formula & system & method & remark & O 1s BE shift (initial state only) vs. mean O BE of the defect-free film [eV] & initial-state O 1s core-level binding energy shift relative to the same atom in the defect-free structure [eV] \\
\hline
amorphous InGaZnO4 cooled from the melt at 3 K/ps & O atom (bonded to 1 In and 2 Zn; 1.83 Å from the defect) at an O vacancy (charge +2; the missing O was bonded to 2 In, 1 Ga and 1 Zn; nearest metals In at 2.4 Å, In at 2.5 Å, Zn at 2.5 Å, Ga at 2.9 Å and Ga at 3.4 Å) & r²SCAN & not checked against measurements; a learned potential made the glass; without the cell's charged background, about 0.2 eV higher per unit of positive charge; with the core hole its sign may differ & -0.14 & 0.12 \\